- CaYIr (C2/m, no. 12): DFT-r2SCAN D(EF) with spin-orbit interaction 0.64 per eV per atom, binding energy per atom relative to free atoms (SOC included) 4.72 eV atom⁻¹